DFT results

* a-GaZnO (Ga:Zn = 1:5), Zn atom (bonded to 4 O; 3.94 Å from the defect) at interstitial H (charge -1; as H on metal; nearest metals Zn at 1.6 Å, Zn at 1.7 Å, Zn at 2.2 Å, Zn at 2.8 Å and Zn at 3.2 Å): r²SCAN (remark: such values missed their lab check; a learned potential made the glass; usually not the lowest form at this charge; includes a lasting rearrangement of the glass) C_Q(⁶⁷Zn) 13.6 MHz, asymmetry parameter η of the electric field gradient tensor 0.55
* amorphous InGaZnO4, O atom (bonded to 1 In, 1 Ga and 1 Zn; 2.38 Å from the defect) at interstitial H (charge -1; as a hydroxyl; nearest metals Zn at 2.3 Å, Zn at 2.5 Å, Ga at 2.6 Å, Zn at 2.6 Å and Ga at 2.7 Å): LAK on r²SCAN geometries (remark: such values missed their lab check; a learned potential made the glass; metals trap two of the electrons, and in HSE06 such forms are almost never as stable as charge +1) electric quadrupole coupling constant C_Q of the O-17 nucleus 3.82 MHz
* CH2CHCHCH2O adsorbed on the Rh(111) surface: rev-vdW-DF2 minimum adsorbate–surface C–Rh distance 2.11 Å, minimum adsorbate–surface O–Rh distance 2.10 Å, r_max(C–C), adsorbate-internal bonds 1.52 Å, d(C–O) in the adsorbate 1.44 Å
* oxidative addition Ru(tmm)(CO)2(g) + CH4(g) → RuH(CH3)(tmm)(CO)2(g), tmm: trimethylenemethane: PBE0-D3(BJ)//ωB97X-D3(BJ) (remark: the same calculation in ωB97M-V missed its lab check on transition metals' reaction enthalpies; a species has a lower, rearranged form) enthalpy change of the reaction at 298 K 190.9 kJ/mol
* an isolated pair of neutral Cr and Ga atoms, lowest electronic state found, classical scattering by the repulsive part of the potential, by centre-of-mass energy: scalar-relativistic MP2 (remark: not checked against measurements; less sure, as one determinant describes the pair poorly) momentum-transfer cross section at 100 eV 3.55 Å², momentum-transfer cross section at 300 eV 2.16 Å², momentum-transfer cross section at 1000 eV 1.10 Å², momentum-transfer cross section at 3000 eV 0.572 Å²
* Rh2LiGe in Fm-3m, DFT-r2SCAN optimised crystal structure: r²SCAN + Boltzmann transport with a constant relaxation time (remark: this method missed its lab check on Hall coefficients for a constant mean free path) low-field Hall coefficient R0 at T = 295 K 2.38 ×10⁻¹⁰ m³/C
* reaction star-C4* → CCC* + C* on Al/Co-terminated CoAl(110), star-C4: three bare carbon atoms around a fourth: RPBE//rev-vdW-DF2 (remark: not checked against measurements; the program warned about an electronic state) energy of reaction with all species adsorbed separately -1.17 eV
* gaseous B(SH), name: (sulfanyl)boron: r²SCAN-D4//ωB97X-D3(BJ) (remark: not checked against measurements) IE_v 8.91 eV, adiabatic IE 8.77 eV, vertical electron affinity EA_v 0.43 eV, AEA 0.77 eV, VDE of the anion 0.89 eV
* bare Ru(0001) surface, C atom (bonded to H and 2 C; one of 3 alike) of intact adsorbed benzene, θ = 0.99 nm⁻²: PBEsol ΔSCF on r²SCAN+rVV10 geometries (remark: its lab check passed, but had no case like this) Fermi-referenced C 1s XPS binding energy calibrated to a single measured peak 284.60 eV
* near-interface Si dangling-bond defect backed by one N and two C at nitrided SiO2 on 4H-SiC(11-20), 0.6 Å into the 4H-SiC from interface 1, total charge 0, reaction: Si• + HCl → Si-Cl + H: r²SCAN (remark: one path at one site in one model; not checked against measurements) apparent activation energy relative to the separated neutral dangling bond and gas-phase HCl 0.78 eV, reaction energy from isolated reactants to isolated products 0.07 eV
* wurtzite AlN in P63mc, interstitial C, net spin 1 μB at charge +1 and 2 μB at charge 0: DD-r²SCAN (remark: the spin is unsure; from an extrapolated curve; such barriers missed their lab check, and real ones can be far lower) classical barrier to hole trapping by the defect in charge state 0, from configuration-coordinate curves 1.13 eV
* germanium monolayer on silicon (001)-(2×1), hydrogen-passivated away from the reaction site, reaction SiHCl* → Si* + HCl(g) (elimination from an adsorbed fragment; the group's Cl leaves with one of its own H atoms) bridging neighbouring atoms of two dimers in one row (Ge and Ge), in-plane supercell area 2.36 nm²: transition-state theory on r²SCAN+rVV10 (remark: not checked against measurements) log10 of the rate constant in s⁻¹ at 400 °C -6.8, log10 of the rate constant in s⁻¹ at 600 °C -2.0, log10 of the rate constant in s⁻¹ at 800 °C 1.0, log10 of the rate constant in s⁻¹ at 1000 °C 3.1
* fluorinated monoclinic HfO2(-111), with 18.3 F per nm², reaction Hf* + 4 F* + 3 Ga(NMe2)3(g) → Hf vacancy + HfF(NMe2)3(g) + 3 GaF(NMe2)2(g) at a top Hf atom (originally bonded to already come out onto the surface, 6.3 Å from its site, and has 6 F), in a rebuilt form of the surface, 1.31 nm² cell: ωB97M-V//r²SCAN+rVV10 (remark: r2SCAN+rVV10 missed its lab check on which materials etch; the surface has many rebuilt forms, and lower ones may exist; the surface is metastable, as it has a lower form) ΔE_overall per atom removed 4.28 eV
* amorphous In-Ga-Zn oxide (In:Ga:Zn = 2:3:1), O atom (neighbours Ga at 1.85 Å (which has 4 O), Zn at 1.98 Å (5 O), In at 2.07 Å (4 O)), defect-free, quenched sample 2: LAK ΔSCF on r²SCAN geometries (remark: not checked against measurements; a learned potential made the glass) EB(O 1s) − ⟨EB(O 1s, defect-free film)⟩ 0.66 eV
* loss of Cl⁻ from SnOCl on gas-phase electron attachment to leave neutral SnO: r²SCAN-D4//ωB97X-D3(BJ) (remark: not checked against measurements) thermodynamic threshold (T = 0 K) -1.48 eV
* C6H6O2 in aqueous solution, singlet, protonated at phenolic O ×2; ligand, in any protonation state: catecholate: B3LYP-D4/C-PCM with no outer waters bond length r(O-H) at the H bearing the most positive charge 0.970 Å, zero-point vibrational energy 284.4 kJ/mol
* the gas-phase ion-pair formation e⁻ + GaMe(SMe) → GaMe⁺ + SMe⁻ + e⁻: PBE0-D3(BJ)//ωB97X-D3(BJ) (remark: not checked against measurements) thermodynamic threshold (T = 0 K) 7.92 eV
* β-Ga2O3 (C2/m) with substitutional Hf_Ga at a concentration of 3.2×10²¹ cm⁻³ (8.33% of Ga sites), periodically repeated neutral dopants, site with 6 O neighbors, r2SCAN lattice constants of the pristine host, no SOC: HSE06 on r²SCAN geometries (remark: this method missed its lab check) computed Eg(charged) − Eg(neutral) for the undoped host with as many extra electrons in jellium -0.297 eV, upward shift of the absorption onset energy (pristine host, same electron density, uniform neutralising background) 1.768 eV, Drude effective mass of the pure host with as many conduction electrons on a homogeneous positive background 0.539 m_0, bare free-carrier plasmon energy of the impurity-free host with the same number of added electrons in jellium 2.85 eV
* amorphous HfO2 with 6.7×10¹⁴ OH/cm², reaction GaMe3 → GaMe2* + Me* (GaMe3 = trimethylgallium), surface cell area 1.19 nm², p = 10 Pa: transition-state theory on ωB97M-V//r²SCAN+rVV10 (remark: r2SCAN+rVV10 missed its lab check on sticking probabilities; one patch of a glass that a learned potential made; with estimated vibrations) log10 k_fwd (k_fwd in s⁻¹, adsorbed reactant) at 250 °C 5.8
* hafnon (HfSiO4), pair made of a H interstitial defect and a vacancy on the Hf sublattice, charge 0, spin 1/2, about C1 symmetry, nucleus: O with 1 Si at 1.63 Å and 2 Hf at 2.11 to 2.29 Å, 2.82 Å from the atom with the most spin: PBEsol on HSE06 geometries (remark: this charge is never the stable one) a_iso(¹⁷O) -2.73 MHz, A_dip(¹⁷O) (A∥ = A_iso + 2A_dip) -5.47 MHz, ¹⁷O quadrupolar coupling constant CQ 2.58 MHz, atomic spin population (Voronoi partitioning) 0.033 electrons
* Hf0.5Zr0.5O2:Co (6.25 cat%) in the monoclinic P21/c phase with compensating V_O on 3.12% of sites, fully relaxed, single Hf15Zr15Co2O62 SQS: r²SCAN+rVV10 (remark: not checked against measurements) shortest lattice parameter of the pseudocubic cell 5.121 Å, intermediate-length cell edge in the pseudocubic setting 5.180 Å, longest pseudocubic axis 5.285 Å
* Si(100)-p(2×2) + 1.7 HF/nm², adsorbed on the bare buckled-dimer surface, removal of one surface atom as SiF2(g), 1.18 nm² slab cell: RPBE//r²SCAN+rVV10 (remark: not checked against measurements; an upper bound) ΔE_rem (minimum over sites found, any ligands supplied by the surface) 4.60 eV
* (Mg, Zr)-codoped wurtzite AlN (12.5% and 12.5% of cation sites, respectively) with alternating doped and undoped basal planes, variable-cell relaxation to zero stress, Al36Mg6Zr6N48 supercell: r²SCAN (remark: the same calculation in r2SCAN+rVV10 missed its lab check) piezoelectric coupling coefficient kt^2 9.6 %
* an SnS-type monolayer of SnS, at -2% strain along the zigzag axis with the other axis held, uniform polarization reversal at fixed lattice: HSE06 on r²SCAN+rVV10 geometries (remark: not checked against measurements; not at this method's own saddle) polarization switching barrier 89.71 meV per 4-atom cell